* corundum (aluminum oxide), native O interstitial (O(i)), charge -1, spin 1/2, about C2 symmetry, nucleus: O with 4 Al at 1.82 to 1.99 Å, 2.16 Å from the atom with the most spin, mean of 2 alike: r2SCAN on HSE06 geometries (remark: this charge is never the stable one) quadrupole coupling eQVzz/h of ¹⁷O 2.01 MHz, net spin on the atom (in its Voronoi cell) 0.043 electrons
* InGaZnO4 (R3m) with Si on 11.1% of the In sites (1.4×10²¹ cm⁻³), crystal with Ga and Zn in separate layers, periodic array of neutral dopants, at the undoped r2SCAN lattice, no spin-orbit coupling: LAK on r2SCAN geometries (remark: the same calculation in HSE06 missed its lab check) rise of the absorption edge (undoped host with as many electrons in rigid bands) 1.323 eV, optical effective mass (undoped host with as many electrons in rigid bands) 0.466 m_e, unscreened plasma energy (undoped host with as many electrons in rigid bands) 2.01 eV